Formula, Case, Theory, Remark, Result
otherwise H-covered Si(001)-2×1, "reaction AlCl3(g) → AlCl2* + Cl* (dissociative adsorption) at the two atoms of one dimer (bare Si and bare Si), 2.36 nm² cell", RPBE//r2SCAN+rVV10, not checked against measurements, adsorption energy before reaction (negative if bound) -1.46 eV; reaction energy (from the separated reactants to the product) -1.38 eV
hydroxylated (0001) surface of α-Al2O3 with a bridging OH density of 15.3 nm⁻², "reaction OH* + MeSO3H → O3SMe* + H2O (surface group's replacement), 1.37 nm² cell", r2SCAN+rVV10, not checked against measurements, adsorption energy before reaction (negative if bound) -1.03 eV; reaction energy (from the separated reactants to the separated products) -0.69 eV
α-cristobalite SiO2(101) with 4.9 single silanols per nm², "reaction O-MoCl4* + iPrOH → O-MoCl3(OiPr)* + HCl (co-reactant's ligand exchange; following O-H* + MoCl5 → O-MoCl4* + HCl; the grafted Mo is bonded to one O of the surface), 1.63 nm² cell", RPBE//r2SCAN+rVV10, not checked against measurements, "adsorption energy before reaction (negative if bound) -0.03 eV; reaction energy (from the separated reactants to the separated products) 0.42 eV; reaction energy (from the separated reactants to the separated products, at the best site found) 0.11 eV; reaction energy (from the separated reactants to the adsorbed products, before desorption) 0.76 eV; desorption energy of the gaseous product -0.34 eV"
2×1-reconstructed clean Ge(001) surface at −3.0% biaxial in-plane strain, "reaction SiH2Cl2(g) → SiHCl2* + H* (dissociative adsorption) at the two atoms of one dimer (bare Ge and bare Ge), 2.41 nm² cell", r2SCAN+rVV10, not checked against measurements, adsorption energy before reaction (negative if bound) -0.43 eV; reaction energy (from the separated reactants to the product) -1.75 eV
Cl-covered Si(001)-2×1, "reaction P(SiH3)3(g) + Cl* → P(SiH3)2* + SiH3Cl(g) (exchange with a surface group; the two bonds swap partners) at a surface Ge atom next to Ge, 2.36 nm² cell", r2SCAN+rVV10, not checked against measurements, "adsorption energy before reaction (negative if bound) -0.31 eV; reaction energy (from the separated reactants to the separated products) -0.31 eV; reaction energy (from the separated reactants to the adsorbed products, before desorption) 0.03 eV"
β-Si3N4(0001) with surface group densities of 6.0 nm⁻² for NH2 and 6.0 nm⁻² for NH, "etch step (*N)2(*NH)SiH + HF(g) → (*N)2(*NH)SiF + H2(g) (HF replacing H), 1.50 nm² cell", HSE06-D3(BJ)//r2SCAN+rVV10, not checked against measurements, "adsorption energy before reaction (negative if bound) -0.54 eV; reaction energy (from the separated reactants to the separated products) -1.42 eV; reaction energy (from the separated reactants to the adsorbed products, before desorption) -1.51 eV; desorption energy of the gaseous product 0.08 eV"
otherwise H-covered (11-20) surface of 4H-SiC, "reaction H2(g) + Cl* → H* + HCl(g) (exchange with a surface group; the two bonds swap partners) at a surface Si atom, a neighbouring C bears H, 1.07 nm² cell", ωB97M-V//r2SCAN+rVV10 with a CCSD(T) cluster correction, not checked against measurements, "adsorption energy before reaction (negative if bound) -0.07 eV; reaction energy (from the separated reactants to the separated products) 0.96 eV; reaction energy (from the separated reactants to the adsorbed products, before desorption) 0.80 eV; desorption energy of the gaseous product 0.15 eV"
amorphous HfO2 with 6.7 OH/nm², "reaction O-H* + HfCl4 → O-HfCl3* + HCl (first ligand exchange), 1.19 nm² cell", RPBE//r2SCAN+rVV10, not checked against measurements; one patch of a glass that a learned potential made, "adsorption energy before reaction (negative if bound) -0.95 eV; reaction energy (from the separated reactants to the separated products) -0.31 eV; reaction energy (from the separated reactants to the adsorbed products, before desorption) -0.30 eV; desorption energy of the gaseous product -0.01 eV"
pristine MgO(100), "etch step CH3F(g) → CH3 (on 1 O) + F (on 1 Mg) (CH3F breaking its C-F bond), 1.41 nm² cell", HSE06-D3(BJ)//r2SCAN+rVV10, not checked against measurements, adsorption energy before reaction (negative if bound) -0.39 eV; reaction energy (from the separated reactants to the product) -0.36 eV
AlF3 in the amorphous phase, "ligand transfer F* + SiCl4 → Cl* + SiFCl3, which hands Cl to a top Al atom (originally bonded to 5 F), 1.39 nm² cell", ωB97M-V//r2SCAN+rVV10, not checked against measurements; one site of one small amorphous model, "adsorption energy before reaction (negative if bound) -0.71 eV; reaction energy (from the separated reactants to the separated products) -0.23 eV; reaction energy (from the separated reactants to the adsorbed products, before desorption) -0.67 eV; desorption energy of the gaseous product 0.45 eV"